MgNiSn2O6 (space group R3)
functional: r2SCAN meta-GGA
largest atomic spin magnetic moment: 1.693 Bohr magnetons